First-principles data

Crystal & System & Functional & Remark & Impurity segregation energy with respect to a substitutional lattice site in bulk NiSi (negative if bound) [eV] \\
\hline
Ti_Si substitutional defect at the (110) twin boundary in MnP-type NiSi & on the most open Si site of the GB, 1 solute/0.68 nm² & r²SCAN & not checked against measurements & -0.05 \\
S substituting for Si at the coincidence interface of Pnma NiSi(010) with two sheets of graphene & substituting on the most open Si site, one solute atom per 1.13 nm², matched at 4:21 surface cells, rotated by 12.6°, graphene strained by 2.4% and 1% & r2SCAN+rVV10 & not checked against measurements; an idealized interface, with no sites tried inside the graphene & -1.95 \\